Crystal, Symmetry, System, Theory, Directional harmonic mean hole mass ⟨1/m_h*⟩⁻¹ [m_0], Elastic strain energy [meV atom⁻¹], Mean biaxial stress (tension positive) [GPa]
Cd3ZnTe2Se2, Cmm2, +0.5% biaxial strain in the (010) plane, PBE, 0.138, 0.244, 0.355